Simulation summary

crystal & space group & system & theory & remark & result \\
\hline
rutile TiO2 & P42/mnm & Pd on Ti's site, charge -1, spin 1/2, about D2h symmetry, nucleus: O with 2 Ti at 1.88 to 1.97 Å and 1 Pd at 2.02 Å, 2.02 Å from the atom with the most spin, mean of 4 alike & r²SCAN on HSE06 geometries & - & quadrupole coupling eQVzz/h of ¹⁷O -5.67 MHz; net spin on the atom (in its Voronoi cell) 0.008 electrons \\
third transition state in the aqueous cleavage of the Ge-O bond of Ge(OH)$_{3}$-OGe(OH)$_{3}$ (a cluster model of GeO$_{2}$) by acid hydrolysis with H$_{3}$O⁺ & - & 1 further explicit water, etchant at 1 mol/L, associative path; at this point: Ge-O breaks and H transfer & ωB97M-V/SMD//B3LYP-D4 & - & Ge-O Wiberg bond order (bond to the leaving group) 0.08; intrinsic atomic orbital charge on the central Ge 1.80 e; intrinsic atomic orbital charge on the leaving O -0.84 e \\
tetragonal Ti$_{2}$CN & I4$_{1}$/amd & vacancy-assisted Cr migration, alloy with ordered site occupancy, diffusing atom at a Ti lattice site, forming a pair with a missing Ti atom & r2SCAN & - & Bader charge of Cr (in the lowest state) 1.46 e; magnetic moment of Cr (in the lowest state) 2.21 μB; relaxation volume (in the lowest state) -3.4 Å³; shortest Cr-N distance (in the lowest state) 2.04 Å; shortest Cr-C distance (in the lowest state) 2.10 Å \\
amorphous In-Zn mixed oxide with a molar In-to-Zn ratio of 5:1 & - & O atom (bonded to 3 In; 2.75 Å from the defect) at interstitial H (charge -1; as a hydroxyl; nearest metals Zn at 2.6 Å, In at 2.6 Å, In at 2.7 Å, In at 2.8 Å and In at 2.8 Å) & HSE06 on r²SCAN geometries & such values missed their lab check; a learned potential made the glass; it may ionize in a larger cell; metals trap two of the electrons, and in HSE06 such forms are almost never as stable as charge +1; includes a lasting rearrangement of the glass & quadrupole coupling C_Q of ¹⁷O 4.41 MHz \\
amorphous In-Zn mixed oxide with a molar In-to-Zn ratio of 2:1 & - & In atom (bonded to 5 O; 3.22 Å from the defect) at an O vacancy holding two H (charge +2; as one H on metal and a hydroxyl; the missing O was bonded to 3 In and 1 Zn; nearest metals In at 2.1 Å, In at 2.1 Å, In at 2.6 Å, Zn at 2.9 Å and In at 3.2 Å) & r2SCAN & not checked against measurements; a learned potential made the glass; without the cell's charged background, about 0.2 eV higher per unit of positive charge; with the core hole its sign may differ & initial-state In 1s binding-energy shift (relative to its element's mean in the defect-free film) 0.09 eV; initial-state In 1s binding-energy shift (relative to the same atom without the defect) 0.07 eV \\
the gas-phase oxidative addition Ir(CH2CHCH2)(CO)3 + CH3OH → IrH(CH2CHCH2)(CH3O)(CO)3 & - & - & ωB97M-V//ωB97X-D3(BJ) & this method missed its lab check on activation energies & activation enthalpy at 298 K (from separated reactants, singlet path) 189.9 kJ/mol \\
orthorhombic MoN (molybdenum mononitride) & Pnma & vacancy-assisted Ge migration, on the Mo site, paired with a V_Mo, axes b < c < a & r2SCAN & not checked against measurements; the perfect host can distort, which makes this less sure; a structure wasn't relaxed in its final electronic state & solute-vacancy binding energy (positive if they attract) 1.10 eV \\
gas-phase oxidative addition Ru(chd)(CO)2 + HF → RuH(chd)F(CO)2 & - & chd: 1,3-cyclohexadiene & PW6B95-D3(BJ)//ωB97X-D3(BJ) & the same calculation in ωB97M-V missed its lab check on transition metals' reaction enthalpies & reaction enthalpy at 298 K -20.8 kJ/mol \\
single free layer of graphene & - & one impact of a neutral 15 eV Ar atom, perpendicular incidence, nominal impact point 0.1 Å from the midpoint of the top layer's widest interatomic gap, incidence axis 1.32 and 1.36 Å from C atoms in that layer, T$_{s}$ = 0 K, depth zero at the host's topmost atom and increasing into the bulk & r²SCAN molecular dynamics & one trajectory, not a mean & kinetic energy of the slab (at 105.2 fs) 7.45 eV \\
amorphous In2O3 & - & In atom (bonded to 5 O and 1 H; to 6 O without the defect; 2.08 Å from the defect) at an O vacancy holding one H (charge +1; as H on metal; the missing O was bonded to 4 In; nearest metals In at 2.1 Å, In at 2.1 Å, In at 2.4 Å, In at 2.5 Å and In at 3.5 Å) & r2SCAN & not checked against measurements; a learned potential made the glass; without the cell's charged background, about 0.2 eV higher per unit of positive charge; with the core hole its sign may differ & initial-state In 1s binding-energy shift (relative to its element's mean in the defect-free film) 0.03 eV; initial-state In 1s binding-energy shift (relative to the same atom without the defect) 0.34 eV \\
cadmium-doped wurtzite ZnS (50% of cation sites) & - & zero stress, one Zn$_{24}$Cd$_{24}$S$_{48}$ special quasirandom structure (SQS), single-domain & LDA & not checked against measurements & elastic constant C11 110 GPa; elastic constant C12 61 GPa; elastic constant C13 51 GPa; elastic constant C33 128 GPa; elastic constant C44 22 GPa \\
uncoated beta-Mo$_{2}$N(001) & - & ordered monolayer of the thiol C18H38S (R-SH → RS* + ½ H2, R = octadecyl), 3.69 × 10¹⁴ molecules/cm², 2 per cell & rev-vdW-DF2 & this kind of calculation missed its lab check; r2SCAN+rVV10's magnetism here may be an artefact; such changes were mostly too negative & change in work function on coating -0.97 eV \\
amorphous Ga-Zn mixed oxide with a molar Ga-to-Zn ratio of 2:1 & - & O atom (bonded to 2 Ga and 1 Zn; 3.90 Å from the defect) at an O vacancy (charge 0; the missing O was bonded to 2 Ga and 1 Zn; nearest metals Ga at 1.5 Å, Ga at 1.6 Å, Zn at 2.4 Å, Zn at 3.1 Å and Ga at 3.2 Å) & r2SCAN & not checked against measurements; a learned potential made the glass; with the core hole its sign may differ & initial-state O 1s binding-energy shift (relative to its element's mean in the defect-free film) -0.53 eV; initial-state O 1s binding-energy shift (relative to the same atom without the defect) -0.01 eV \\
N2O adsorbed on aminated monoclinic HfO2(001), with 3.8 bridging NH2 and 3.8 bridging OH per nm² & - & coverage 0.95 per nm², intact & r²SCAN+rVV10 & the surface is metastable, as it has a lower form & net Bader charge on the adsorbate -0.02 e; vacuum level shift on adsorption -0.12 eV \\
β-gallium sesquioxide & - & point defect Mo$_\text{Ga}$, Ga site with 6 O ligands, mean bond length 2.00 Å, net spin moment 1 μB when the charge is +2 and 2 μB when it is +1 & r²SCAN + one-dimensional multiphonon theory with HSE06 coupling & the host also self-traps holes; other routes probably dominate; the repulsion is overstated; such values missed their lab check badly, and real capture can be far faster & direct multiphonon capture cross-section at 300 K (hole capture at charge +1) 5.2e-22 cm² \\
the fifth transition state in the aqueous cleavage of the Ge-N bond of GeF3-NH2 (a cluster model of the oxidised surface of a nitride of Ge) by HF2⁻ & - & 3 further explicit waters, etchant at 1 mol/L, associative path; at this point: Ge-N breaks & B3LYP-D4/C-PCM & - & Ge-N distance (bond to the leaving group) 3.327 Å; magnitude of the imaginary frequency 87 cm-1 \\
wurtzite AlN co-doped with 25% Mg and 25% Hf on the cation sublattice, with the dopants forming complete columns along the c axis & - & Al$_{24}$Mg$_{12}$Hf$_{12}$N$_{48}$ cell at its equilibrium lattice parameters & PBEsol & - & longitudinal sound speed along c at open circuit 6.64 km/s \\
β-Si$_{3}$N$_{4}$(0001) with OH and NH coverages of 6.0 and 6.0 nm⁻² & - & etch step (*N)2(*NH)Si(OH) + HF(g) + H2O(g) → (*N)(*NH)SiF(OH) + *NH + H2O(g) (HF breaking the Si-N back bond (to *N), with H2O as the proton's relay), 1.50 nm² surface cell & HSE06-D3(BJ)//r²SCAN+rVV10 with a ωB97M-V cluster correction & not checked against measurements; the surface is metastable, as it has a lower form & co-adsorption energy of both molecules before reaction (negative if bound) -1.14 eV; reaction energy (from the separated reactants to the separated products) -0.02 eV; reaction energy (from the separated reactants to the adsorbed products, before desorption) -0.52 eV \\
(Y, F) co-substituted perovskite SrZrO$_{3}$ (1 Y on Zr sites and 1 F on O sites per 8 formula units) & - & lowest-energy configuration found, zero stress, space group P1, pseudocubic axes with a ≤ b ≤ c & r²SCAN+rVV10 & not checked against measurements & lattice constant a 4.119 Å; lattice constant b 4.120 Å; lattice constant c 4.122 Å; volume per formula unit 69.95 Å³; mean bond angle at the anions that join octahedra 154.1 degrees; largest deviation of a cell angle from 90° 0.6 degrees \\
Ga-vacancy defect near the interface of a pseudomorphically strained Al$_{0.5}$Ga$_{0.5}$N epilayer on GaN(0001) & - & distance 4.1 Å into the Al$_{0.5}$Ga$_{0.5}$N from interface 1, Ga-face GaN(0001) against Al$_{0.5}$Ga$_{0.5}$N, site coordinated by 4 N & HSE06 & one site in one model; this method missed its lab check & transition level above valence band of GaN (0/-1) 1.38 eV; transition level below conduction band of GaN (0/-1) 1.83 eV; transition level above valence band of Al0.5Ga0.5N (0/-1) 1.65 eV; transition level below conduction band of Al0.5Ga0.5N (0/-1) 2.50 eV; transition level above valence band of GaN (-1/-2) 1.78 eV; transition level below conduction band of GaN (-1/-2) 1.43 eV \\
baddeleyite (zirconium(IV) oxide) & - & point defect Se$_\text{O}$, on O bonded to 4 Zr at 2.21 Å on average, magnetization 0 μB per cell at charge +6 and 1 μB per cell at charge +5, not the lowest-energy form at charge +6 & HSE06 & it has rearranged away from the named sites; one charge is never the lowest (negative U); an unsure charge correction & mass-weighted displacement ΔQ between the charge states (+6/+5) 8.98 amu^½ Å; largest displacement of an atom between the charge states (+6/+5) 0.74 Å \\
gallium on the arsenic site near the Al$_{2}$O$_{3}$/GaAs(001) interface (As-terminated GaAs) & - & 9.4 Å into the GaAs from interface 2, the lower As-terminated (001) face of GaAs against Al2O3, at a site bonded to 4 Ga & HSE06 & one site in one model & net spin moment (charge state +2) 0.00 μB; length of the Ga atom's shortest bond, to Ga (charge state +2) 2.429 Å; intrinsic atomic orbital (IAO) charge of the Ga atom (charge state +2) 0.10 e \\
atomic H adsorbed on Al-terminated θ-CuAl2(001) precovered with 2.2 Me-amd per nm² & - & 1.83 nm² cell, Me-amd: N,N'-dimethylacetamidinate & rev-vdW-DF2 & the layer has a lower arrangement that the search missed & shortest bond from adsorbate H to surface Al 1.64 Å \\
H$_{2}$O* → OH* + H* on Rh(211) precovered with 2.8 CH$_{2}$CHCH$_{2}$/nm² & - & surface cell area 1.07 nm² & harmonic transition-state theory on rev-vdW-DF2 & this method missed its lab check on clean surfaces' barriers & log10 of the forward rate constant in s⁻¹ (200 °C) 6.5; log10 of the forward rate constant in s⁻¹ (300 °C) 7.5; log10 of the forward rate constant in s⁻¹ (400 °C) 8.3; log10 of the backward rate constant in s⁻¹ (300 °C, per site at unit coverages) 5.5 \\